| Compound | Case | Theory | Remark | 0 K bond dissociation energy [eV] |
|---|---|---|---|---|
| gas-phase TaOCl fragmenting into TaO and atomic chlorine | - | B2GP-PLYP-D3(BJ)//ωB97X-D3(BJ) | not checked against measurements; a ground state's spin is unsure; lacks the spin-orbit correction | 4.49 |
| gas-phase NbOBr3 fragmenting into NbBr3 and atomic oxygen | - | PBE0-D3(BJ)//ωB97X-D3(BJ) | not checked against measurements | 7.27 |
| gas-phase dissociation SiMe2(SMe) → SiMe(SMe) + CH3 | - | CCSD(T)//ωB97X-D3(BJ) | not checked against measurements | 2.11 |
| gas-phase NbH4 fragmenting into NbH3 and atomic hydrogen | - | PBE0-D3(BJ)//ωB97X-D3(BJ) | not checked against measurements; a structure keeps a stray imaginary mode | 2.63 |
| gas-phase dissociation SnMe2I2 → SnMe2I + I | - | ωB97M-V//ωB97X-D3(BJ) | not checked against measurements | 2.74 |
| gas-phase dissociation GaMe(OSiMe3) → Ga(OSiMe3) + CH3 | - | B2GP-PLYP-D3(BJ)//ωB97X-D3(BJ) | not checked against measurements | 0.76 |
| gas-phase dissociation InMe2(iBu) → InMe2 + iBu | - | r2SCAN-D4//ωB97X-D3(BJ) | not checked against measurements | 2.28 |
| gas-phase dissociation SiHMe → SiMe + H | - | r2SCAN-D4//ωB97X-D3(BJ) | not checked against measurements | 3.08 |
| the gas-phase dissociation SiHCl2 → SiCl2 + H | - | PBE0-D3(BJ)//ωB97X-D3(BJ) | not checked against measurements | 2.06 |
| gas-phase dissociation PGMEA → CH3OCH2CH(O)CH3 + CH3CO | parent molecule: 1-methoxy-2-propyl acetate | ωB97M-V//ωB97X-D3(BJ) | not checked against measurements | 4.23 |
| gas-phase dissociation ZnCl2(thf) → ZnCl(thf) + Cl | thf: tetrahydrofuran | PBE0-D3(BJ)//ωB97X-D3(BJ) | not checked against measurements | 4.59 |
| gas-phase dissociation SiH2(NHtBu) → SiH2 + NHtBu | - | ωB97M-V//ωB97X-D3(BJ) | not checked against measurements | 3.12 |
| gas-phase dissociation SiMe2(vinyl) → SiMe2 + C2H3 | - | r2SCAN-D4//ωB97X-D3(BJ) | not checked against measurements | 3.25 |
| gas-phase dissociation IrCp(C2Me2) → IrCp + MeC≡CMe | C2Me2: 2-butyne | ωB97M-V//ωB97X-D3(BJ) | not checked against measurements | 4.22 |
| reaction Zn(OAc)2(g) → Zn(OAc)(g) + OAc(g) | - | B2GP-PLYP-D3(BJ)//ωB97X-D3(BJ) | not checked against measurements | 4.41 |
| the gas-phase dissociation BrF → Br + F | - | CCSD(T)//ωB97X-D3(BJ) | not checked against measurements | 2.49 |
| reaction MoBr2(CO)3(g) → MoBr2(CO)2(g) + CO(g) | - | ωB97M-V//ωB97X-D3(BJ) | not checked against measurements; a ground state's spin is unsure | 0.82 |
| the gas-phase dissociation In(NMe2)2 → In(NMe2) + NMe2 | - | r2SCAN-D4//ωB97X-D3(BJ) | not checked against measurements | 0.66 |
| gas-phase dissociation nBu → CH3CH2CH2CH + H | parent molecule: butyl radical | ωB97M-V//ωB97X-D3(BJ) | not checked against measurements; a ground state's spin is unsure | 4.59 |
| gas-phase WO2 fragmenting into WO and atomic oxygen | - | CCSD(T)//ωB97X-D3(BJ) | not checked against measurements; some of this molecule's thresholds have a large triples correction; a ground state's spin is unsure | 6.71 |
| the gas-phase dissociation Ni(C2H4) → Ni + C2H4 | - | ωB97M-V//ωB97X-D3(BJ) | not checked against measurements; unsure, as CCSD(T) disagrees | 1.06 |
| reaction Si(SiCl3)Cl2(g) → SiCl2(g) + SiCl3(g) | - | CCSD(T)//ωB97X-D3(BJ) | not checked against measurements | 1.53 |
| the gas-phase dissociation Htfac → CH3C(O)CHCCF3 + OH | parent molecule: trifluoroacetylacetone (enol) | ωB97M-V//ωB97X-D3(BJ) | not checked against measurements | 5.19 |
| the gas-phase dissociation iPrCpH → C7H9 (SMILES C[CH]C1=CC=CC1) + CH3 | parent molecule: 1-isopropylcyclopentadiene | PBE0-D3(BJ)//ωB97X-D3(BJ) | not checked against measurements | 2.69 |
| reaction CoH(CO)3(g) → CoH(CO)2(g) + CO(g) | - | B2GP-PLYP-D3(BJ)//ωB97X-D3(BJ) | not checked against measurements; the double hybrid and the other functionals disagree | 2.54 |
| reaction Ru(CO)3(PF3)(g) → Ru(CO)2(PF3)(g) + CO(g) | - | PBE0-D3(BJ)//ωB97X-D3(BJ) | not checked against measurements | 1.90 |
| gas-phase dissociation AlMe2(SiMe3) → AlMe(SiMe3) + CH3 | - | CCSD(T)//ωB97X-D3(BJ) | not checked against measurements | 3.42 |
| gas-phase RuF(CO)3 fragmenting into Ru(CO)3 and atomic fluorine | - | ωB97M-V//ωB97X-D3(BJ) | not checked against measurements | 4.37 |
| the gas-phase dissociation RuO2H → Ru(O)H + O | - | ωB97M-V//ωB97X-D3(BJ) | not checked against measurements; unsure, as CCSD(T) disagrees | 4.87 |
| the gas-phase dissociation BaMe → Ba + CH3 | - | r2SCAN-D4//ωB97X-D3(BJ) | not checked against measurements | 2.04 |
| gas-phase dissociation GeH2(SMe2) → GeH2 + Me2S | - | ωB97M-V//ωB97X-D3(BJ) | not checked against measurements | 0.93 |
| gas-phase dissociation InMe(vinyl) → InMe + C2H3 | - | r2SCAN-D4//ωB97X-D3(BJ) | not checked against measurements | 1.40 |